Computed values

DFT (PBEsol) gives ZnTiSb2 [No. 160] an average volume per atom of 29.3 Å³/atom.